Computed values

formula	system	method	remark	electron affinity [eV]
SrO	sheet	HSE06@PBE	-	1.13
ordered Sn0.5Ge0.5Bi2Te4	ultrathin sheet, -1% uniaxial strain in its plane, at right angles to a shortest lattice vector	DFT (LDA)	doubtful	4.99
ordered In0.5Ga0.5Se	ultrathin sheet	r2SCAN+D3(BJ)	doubtful	4.30
GeP	ultrathin sheet, -0.5% biaxial strain in its plane	DFT-r2SCAN	-	3.92